Calculated properties

crystal & symmetry & case & method & remark & result \\
\hline
monoclinic ZrO2 & P21/c & Cl on O's site next to F on O's site, charge -1, spin 1/2, on the O site with 3 Zr at a mean 2.09 Å and the O site with 3 Zr at a mean 2.09 Å, about C1 symmetry, nucleus: Zr with 5 O at 2.11 to 2.27 Å, 1 F at 2.35 Å and 1 Cl at 2.41 Å, 4.52 Å from the atom with the most spin & HSE06 & hardly checked against measurements for such a metal; this charge is never the stable one; much of the isotropic part may be the PAW potential's error; the isotropic part is numerically unsure by about 3 MHz; the orbital term is left out, and may be large; the isotropic part lacks core polarization & smallest-magnitude principal value of the ⁹¹Zr hyperfine tensor -6.00 MHz; intermediate-magnitude principal value of the ⁹¹Zr hyperfine tensor -7.41 MHz; ⁹¹Zr principal hyperfine coupling constant of largest magnitude -7.80 MHz \\
In$_3$AlAs$_4$ & P-43m, #215 & Br substitutional on As, ordered alloy & DD-RSH-CAM + a hydrogenic model with r2SCAN's band mass & spin-orbit coupling matters here, and is left out & (2+/+) CTL above the VBM 1.13 eV; (2+/+) CTL below the CBM 0.02 eV; (+/0) CTL above the VBM 1.15 eV; (+/0) CTL below the CBM 0.00 eV \\
interstitial H defect in the near-interface region of an amorphous HfO2/monolayer WSe2 stack & - & 4.0 Å from interface 1 in a-HfO2, bonded to 1 O for q = +1 and to 2 Hf for q = -1 & r2SCAN+rVV10 & one site in one model; shallow levels aren't counted & energetically favored charge state with EF at the top of the valence band of monolayer WSe2 1 e; energetically most favourable defect charge with the Fermi level at the CB edge of a single WSe2 layer -1 e \\
elementary step cyclo[CH(CH3)CH2N(CH3)2SiHO]* → SiHN(CH2CH(CH3)(O))(CH3)2* on the Ni(111) surface & - & - & rev-vdW-DF2 & - & breaking Si-O bond distance at the TS 2.46 angstrom; magnitude of the TS imaginary frequency with the slab atoms held fixed 106 cm⁻¹; net QTAIM charge on the adsorbate in the transition state 0.26 e; zero-point energy contribution to the forward activation barrier -0.01 eV \\
clean W(110) & - & C atom (in C8H21N2Si; bonded to H, N and C, and to 2 W of the surface) of reacted SiH2(NEt2)2 (split into C8H21N2Si (on W) and H (on W)), coverage = 0.67/nm2 & PBEsol ΔSCF on r2SCAN+rVV10 geometries & its lab check passed, but had no case like this; other products may be lower & C 1s core-level binding energy (CLBE, Fermi-level reference, aligned to one measured peak) 285.60 eV \\
pristine GaAs(110) & - & etch step *GaCl + Cl2(g) → *GaCl-Cl + Cl (on 1 As), where Cl is shared with Ga (Cl2 splitting its Cl-Cl bond; once the site has reacted with 1 Cl2), periodic slab with a lateral area of 1.35 nm² & r2SCAN+rVV10 & the molecule first splits at other atoms; the saddle covers only a later part of the step; charges from the smooth valence density & q_Bader(TS) summed over the atoms from the gas -1.09 e \\
bare (001) surface of C54-TiSi2 & - & Zr atom (bonded to 4 N, and to Si of the surface) of intact adsorbed Zr(NMe2)4, coverage = 0.64/nm2 & r2SCAN ΔSCF on r2SCAN+rVV10 geometries & not checked against measurements; the thin slab distorts; the surface is metastable, as it has a lower form; a bond of the surface opens; less sure for a transition metal in a compound & core-level Zr 3d5/2 binding-energy shift (relative to Zr bonded to 4 N in gaseous Zr(NMe2)4, after adding the adsorbate-free surface's work function) -0.93 eV; initial-state part of the Zr 3d5/2 shift (relative to Zr bonded to 4 N in gaseous Zr(NMe2)4, after adding the adsorbate-free surface's work function) 1.88 eV; final-state (screening) part of the Zr 3d5/2 shift (relative to Zr bonded to 4 N in gaseous Zr(NMe2)4, after adding the adsorbate-free surface's work function) -2.81 eV \\
gas-phase dissociative ionization e⁻ + Ni(allyl)(hfac) → Ni(allyl)⁺ + hfac + 2 e⁻ & - & hfac: hexafluoroacetylacetonato & r2SCAN-D4//ωB97X-D3(BJ) & not checked against measurements & thermochemical reaction threshold ΔE(0 K) 11.94 eV \\
non-crystalline In–Ga–Zn oxide with [In]:[Ga]:[Zn] = 2:3:1 & - & Ga atom (bonded to 5 O; 3.59 Å from the defect) at an O vacancy (charge +2; the missing O was bonded to 1 In and 2 Ga; nearest metals Ga at 2.3 Å, Ga at 2.4 Å, In at 2.6 Å, Zn at 2.8 Å and Ga at 3.1 Å) & r2SCAN & such values missed their lab check; a learned potential made the glass; includes a lasting rearrangement of the glass & ⁷¹Ga quadrupole coupling constant (C_Q) -19.5 MHz; electric field gradient asymmetry parameter 0.55 \\
non-crystalline In–Ga–Zn oxide with [In]:[Ga]:[Zn] = 10:1:1 & - & O atom (bonded to 3 In at 2.04 to 2.23 Å), quenched structure 7, no defects & LAK on r2SCAN geometries & such values missed their lab check; a learned potential made the glass & electric quadrupole coupling constant C_Q of the O-17 nucleus 5.23 MHz \\
single Os adatom on clean InP(110) & - & - & HSE06+D3(BJ)//r2SCAN+rVV10 & the same calculation in r2SCAN+rVV10 missed its lab check on metal adatoms; the adatom is metastable, as it's lower once it enters or rearranges the surface & atomic adsorption energy with respect to the isolated atom (negative means binding) -3.532 eV \\
tetragonal vanadium trialuminide & I4/mmm & D0₂₂, ideal tension in [110], relaxed transverse and shear stresses & r2SCAN & this method missed its lab check & ideal strength in tension (first peak of the true stress vs. strain curve) 25.5 GPa; ideal strength to Young's modulus ratio 0.081 \\
acac ligand detachment from Mo(acac)3* to give Mo(acac)2* + acac* on Mo(110) with B preadsorbed at 24.0 × 10¹⁴ atoms/cm² & - & 1.75 nm² cell, acac: acetylacetonate & harmonic transition-state theory on RPBE//rev-vdW-DF2 & the search may have missed a lower arrangement of the layer; DFT didn't follow the whole path; may be too fast, as any rise to the separated fragments isn't counted; the reactant is unbound in this method, so this means little & decadic logarithm of the forward rate coefficient in s⁻¹ at 200 °C 10.6; decadic logarithm of the forward rate coefficient in s⁻¹ at 300 °C 11.4; decadic logarithm of the forward rate coefficient in s⁻¹ at 400 °C 12.1 \\
a-Al2O3 on a-InGaZnO4 & - & Al atom (bonded to 5 O at 1.80 to 2.00 Å; bonded to the added O; 3.5 Å into the amorphous Al2O3 from the interface) at interstitial O (charge -2; 1.8 Å into the amorphous Al2O3 from the interface) in a stack & HSE06 ΔSCF & atoms' shifts narrowly missed their lab check; one small model of the interface; includes a wider rearrangement of the stack; atoms move off their sites; the frozen core made Al's shifts 12% off in test molecules & ΔEB(Al 2p) referenced to the average line position inside the a-Al2O3 layer without the defect -0.64 eV \\
zinc-blende ZnSe & F-43m & Cl on Se's site next to In on Zn's site, in its lowest form at each charge & HSE06 & the pair may not be bound; not checked against measurements & P_min (q = +2, EF at VBM), lowest principal value of the elastic dipole tensor Pij (P > 0 for expansion) 8.4 eV; P2 (principal elastic dipole components ordered P1 ≤ P2 ≤ P3, positive = expansive), q = +2, EF = E_VBM 9.3 eV; largest principal value of the elastic dipole tensor in charge state +2 with the Fermi level at the VBM (positive for lattice expansion) 9.3 eV \\
clean Pt(111) & - & surface Pt atom (bonded to 9 Pt, and to Cl of the adsorbate; 0.1 Å above the adsorbate-free surface's top heavy atom) beside intact adsorbed MoO2Cl2, coverage = 0.94/nm2 & r2SCAN ΔSCF on r2SCAN+rVV10 geometries & its lab check passed, but had no case like this; partly dissociated, with a bond stretched by over 18% & Pt 4f7/2 core-level binding energy (CLBE, Fermi-level reference, aligned to one measured peak) 71.28 eV; Pt 4f7/2 chemical shift referenced to the substrate's own Pt 4f7/2 line 0.22 eV; ΔBE_initial(Pt 4f7/2) vs. substrate peak 0.09 eV; core-hole screening contribution to the Pt 4f7/2 BE shift relative to the substrate signal 0.13 eV \\
non-crystalline In–Ga–Zn oxide with [In]:[Ga]:[Zn] = 4:1:1 & - & O atom (bonded to 2 In and 1 Ga; 3.97 Å from the defect) at an O vacancy (charge +2; the missing O was bonded to 2 In and 1 Ga; nearest metals In at 2.0 Å, Ga at 2.1 Å, In at 2.7 Å, Zn at 3.1 Å and Ga at 3.1 Å) & LAK on r2SCAN geometries & such values missed their lab check; a learned potential made the glass & electric quadrupole coupling constant C_Q of the O-17 nucleus 4.32 MHz \\
attack of HF2⁻, accompanied by NH4⁺, that cleaves the Si–N bond of Si(CH2SiH3)(OH)2-NHSiH3 (a molecular model of SiCN) in water & - & 3 extra explicit H2O, [preassociated etchant] = 1 M, associative mechanism & r2SCAN-D4/SMD//B3LYP-D4 & this method missed its lab check; the change with temperature is unreliable; ωB97M-V's Si-N barriers are far below those from measured etch rates & log10 of the per-bond transition state theory rate in s⁻¹ at 80 °C with 1 M preformed etchant complex 3.5 \\
gallium(III) nitride & - & magnesium substitutional on gallium complexed with a silicon substitutional on gallium (Mg(Ga)–Si(Ga)), charge 0, C1 symmetry, local vibrational mode: the highest of 9, mainly a stretch of N-Si & r2SCAN & - & harmonic frequency 836 cm⁻¹; harmonic vibrational frequency with silicon-30 substituted for the defect's silicon-28 atom 829 cm⁻¹; harmonic frequency ω with nitrogen-15 substituted for one nitrogen-14 atom at a distance of 1.74 Å from the defect's silicon 817 cm⁻¹ \\
amorphous indium-zinc oxide (5:1 In:Zn) & - & In atom (bonded to 5 O; 2.69 Å from the defect) at an O vacancy holding two H (charge +2; as one H on metal and a hydroxyl; the missing O was bonded to 3 In; nearest metals In at 1.9 Å, In at 2.2 Å, In at 2.7 Å, In at 3.1 Å and In at 3.3 Å) & r2SCAN & such values missed their lab check, which had only other elements; a learned potential made the glass & C_Q (e²qQ/h) of ¹¹⁵In 190 MHz; electric field gradient asymmetry parameter 0.13 \\
amorphous In-Zn oxide (In:Zn = 1:3) & - & O atom (bonded to 1 In and 3 Zn; 3.84 Å from the defect) (the lower in coupling of 2 such) at an O vacancy (charge +2; the missing O was bonded to 4 Zn; nearest metals Zn at 2.2 Å, Zn at 2.4 Å, Zn at 2.5 Å, Zn at 2.8 Å and Zn at 3.5 Å) & HSE06 on r2SCAN geometries & such values missed their lab check; a learned potential made the glass & electric quadrupole coupling constant C_Q of the O-17 nucleus -2.64 MHz \\
a Si vacancy near the interface of SiO2 on Si0.75Ge0.25(110) strained to Si & - & 0.8 Å into the Si0.75Ge0.25 from interface 1, at a site bonded to 1 O + 3 Si & HSE06 & one site in one model; one charge is only metastable; includes a wider rearrangement of the stack; this method missed its lab check & ET,vert(-2→-1) − EV(Si0.75Ge0.25) 0.77 eV; relaxation energy after the vertical transition from charge -2 to -1 0.42 eV; offset ΔQ of the potential energy minima in the configuration coordinate diagram, -1/-2 2.8 amu^½ Å \\
gaseous SeEtCl & - & name: chloro(ethyl)selenium & G0W0@ωB97X-D3(BJ)//ωB97X-D3(BJ) & - & ionization energy of occupied level 7, counted from the highest, degenerate levels grouped 14.1 eV; ionization energy of occupied level 8, counted from the highest, degenerate levels grouped 15.3 eV; ionization energy of occupied level 9, counted from the highest, degenerate levels grouped 16.3 eV; ionization energy of occupied level 10, counted from the highest, degenerate levels grouped 19.9 eV \\
lutetium-doped Hf0.5Zr0.5O2, antipolar orthorhombic phase (Pbca), 6.25% of cation sites doped, 1.56% of oxygen sites vacant as compensation & - & film constrained in plane to the (001) net of the polar phase, biaxially strained by +2%, own lowest-energy orientation, alloy modeled by one Hf15Zr15Lu2O63 SQS & r2SCAN+rVV10 & not checked against measurements & relative energy (polar Pca2_1 film = 0) -23.7 meV per formula unit \\
fluorinated monoclinic HfO2(-111) surface (18.3 F/nm²) & - & surface Hf atom (bonded to 3 O and 4 F, and to O of the adsorbate; 2.2 Å below the adsorbate-free surface's top heavy atom) beside intact adsorbed dicobalt hexacarbonyl tert-butylacetylene, coverage = 0.76/nm2 & HSE06 ΔSCF on r2SCAN+rVV10 geometries & its lab check passed, but had no case like this; the surface is metastable, as it has a lower form; a bond of the surface opens; less sure, as electrons probably drifted into a level that the hole pulls down; less sure for a transition metal in a compound & Hf 4f7/2 chemical shift referenced to the substrate's own Hf 4f7/2 line 0.99 eV \\
monoclinic IGZO & P2/m & tungsten substitutional on indium complexed with a zinc vacancy (W(In)–V(Zn)), Ga and Zn ordered in rows, charge 0, spin 1/2, on the In site with 6 O at a mean 2.19 Å, about C1 symmetry, nucleus: In with 6 O at 2.15 to 2.22 Å, 3.32 Å from the atom with the most spin & HSE06 & sensitive to the k-mesh; rough, as it's sensitive to the k-mesh; the isotropic part lacks core polarization & ¹¹⁵In hyperfine A-tensor eigenvalue with the smallest absolute value 190 MHz; indium-115 hyperfine tensor eigenvalue with the second-largest absolute value 191 MHz; principal ¹¹⁵In hyperfine coupling constant of largest magnitude 199 MHz \\
wurtzite ZnO & - & Tc on Zn's site, charge +3, spin 1, about C3v symmetry, nucleus: Tc with 5 O at 1.83 to 2.11 Å, part of the defect and with the most spin & PBEsol on HSE06 geometries & transition-metal guests' couplings missed their lab check; the orbital term is left out, and may be large & isotropic ⁹⁹Tc hyperfine coupling a -217 MHz; ⁹⁹Tc dipolar hyperfine constant b (A∥ = a + 2b) 58.3 MHz \\
amorphous Ga-Zn oxide (Ga:Zn = 5:1) & - & O atom (of a hydroxyl; neighbours Ga at 1.89 Å (which has 4 O), Ga at 1.90 Å (4 O); H at 0.991 Å; 0.99 Å from the defect) at interstitial H (charge +1; as a hydroxyl; nearest metals Ga at 2.4 Å, Ga at 2.5 Å, Ga at 2.7 Å, Ga at 3.1 Å and Ga at 3.4 Å) & r2SCAN with a full core hole & such values missed their lab check; a learned potential made the glass; includes a lasting rearrangement of the glass & O K-edge absorption onset shift relative to the same atom without the defect 1.66 eV; O K-edge absorption centroid shift relative to the same atom without the defect 0.86 eV \\
C on O's site with added H near the interface of amorphous SiO2 on amorphous InGaZnO4 & - & 1.2 Å into the amorphous SiO2 from interface 1 & TASK & one site in one model; shallow levels aren't counted; the passivant doesn't stay bonded at the defect; includes a wider rearrangement of the stack & equilibrium charge state for EF = E_VBM of a-InGaZnO4 5 e; charge state of lowest formation energy at the conduction band minimum of amorphous InGaZnO4 -1 e \\
an O vacancy near the interface of Al2O3 on In-terminated InP(001) & - & 1.1 Å into the amorphous Al2O3 from interface 1, the upper cation-terminated (001) face of InP against Al2O3, at a site bonded to 2 Al + 1 In & HSE06 & one site in one model; this method missed its lab check & isotropic part of the 115In hyperfine tensor at the atom with the largest spin, charge state +1 6247.0 MHz \\
first transition state in the aqueous cleavage of the Si-Si bond of SiHF2-SiH3 (a cluster model of silicon) by HF2⁻ with NH4⁺ & - & 3 further explicit waters, etchant at 1 mol/L, its parts already together, associative path; at this point: Si-F forms & ωB97M-V/SMD//B3LYP-D4 & - & Si–Si(leaving group) Wiberg bond index 0.95; IAO charge on the central Si atom 1.32 e; IAO-derived partial atomic charge on the Si being displaced 0.33 e; Wiberg index for the partially formed Si-F bond 0.18 \\
amorphous In-Ga-Zn oxide (In:Ga:Zn = 3:2:1) & - & Ga atom (bonded to 4 O; 3.17 Å from the defect) at interstitial H (charge -1; as H on metal; nearest metals In at 1.8 Å, In at 1.9 Å, Zn at 3.0 Å, In at 3.2 Å and Ga at 3.2 Å) & r2SCAN & not checked against measurements; a learned potential made the glass; usually not the lowest form at this charge; includes a lasting rearrangement of the glass; without the cell's charged background, about 0.2 eV higher per unit of positive charge; with the core hole its sign may differ & Ga 1s binding energy shift without final-state effects, relative to the Ga average in the defect-free film -0.22 eV; Ga 1s binding energy shift without final-state effects, relative to the same atom in the absence of the defect -0.56 eV \\